Calculated properties

Within r²SCAN+rVV10//rev-vdW-DF2, the decomposition of Al(CH₃)₂Cl* to Al(CH₃)₂* + Cl* over Al/Ir-terminated IrAl(110) in the presence of coadsorbed PF₃ (2.9 nm⁻²) (slab area 1.02 × 10⁻¹⁴ cm² per cell) (remark: the same calculation in rev-vdW-DF2 missed its lab check on clean surfaces' barriers; no saddle was found on the path) is found to have an apparent activation energy along the proposed path, relative to the reactant in the gas phase of -1.55 eV.